Simulation summary

We ran HSE06@PBE on the (110) surface plane of Ba2AgSb (space group Fm-3m) (thickness t = 11.6 Å) and found that its calculated energy gap is 0.4 eV.
When GeSb2Te4 (space group R3m) is calculated with HSE06, the calculated energy gap is 0.4 eV.
Experiment gives bulk LiNbO3 (R3c) a band gap of 4.0 eV (approximate). We ran PBE on the (10-11) surface plane of ilmenite-type LiNbO3 (space group R-3) (thickness t = 8.7 Å) and found that its calculated energy gap is 3.7 eV.
We ran PBE0@PBE on the (11-20) surface plane of InGaAlN3 (space group P3m1) (thickness t = 9.9 Å) and found that its calculated energy gap is 2.6 eV.
We ran HSE06@PBE on tetragonal gamma-LiAlO2 and found that its calculated energy gap is 6.3 eV.
When a (110) film of TiFeSb (about 8 Å thick) is calculated with LDA, the calculated energy gap is 0.0 eV.
When the (11-20) surface plane of ScTlSe2 (space group R-3m) (thickness t = 5.9 Å) is calculated with LAK, the calculated energy gap is 0.9 eV.
We ran HSE06 on the (100) surface plane of IrSbS (space group Pmn21) (thickness t = 5.8 Å) (remark: doubtful: the step to a band edge, which was taken from another method's bands, may not hold here) and found that its calculated energy gap is 0.0 eV.